First-principles data

According to DFT-PBEsol, Sr2AlTaO6 (space group P4/mmm) (remark: doubtful) has a harmonic mean of the directional hole effective masses of 1.216 m0.
According to GFN1-xTB (tight binding), ordered Sn0.2Si0.8C (space group I-4m2) (-1.5% (100) biaxial strain) has a harmonic mean of the directional hole effective masses of 0.810 m0, a ΔE vs. the undeformed cell of 7.405 meV/atom and a mean in-plane normal stress in the tension-positive convention of -6.918 GPa.